Computed values

compound, space group, method, ΔHf [eV atom⁻¹], experiment
manganese cobalt boride (MnCoB₂), Pmn2₁, PBEsol, -0.48, -
strontium calcium nickel fluoride (SrCaNiF₆), Aea2, PBE+U, -3.55, -
intermetallic HfFeAl, Amm2, PBE, -0.42, -
indium(II) sulfide (InS), P6₃/mmc, r2SCAN, -0.49, "InS (Pnnm): formation enthalpy -138.1 kJ/mol, or -0.7157 eV/atom (298.15 K)"